Calculated properties

1. erbium thallium selenide ErTlSe2 in R-3m: DFT (PBEsol) mean density of states in a window of roughly ±0.2 eV centred on EF 1.593 states/eV per atom, mean Fermi speed 0.493 10⁵ m/s, spin polarization ratio near the Fermi energy -90.89 %, largest atomic spin magnetic moment 2.688 Bohr magnetons
2. FePd2Ni6 intermetallic in C2/m, (010) surface plane, 7.1 Å thin film: hybrid DFT (HSE06) mean density of states in a window of roughly ±0.2 eV centred on EF 0.247 states/eV per atom, spin polarization ratio near the Fermi energy -17.31 %, largest atomic spin magnetic moment 3.604 Bohr magnetons